Computed values

Ti$_7$CN$_6$ (R$\bar{3}$m), Zr$_\text{Ti}$ (site 4 of 4), with 14.3% zirconium by PBE → density of states N(E) averaged over approximately E$_F$ ± 0.4 eV 0.384 states/eV per atom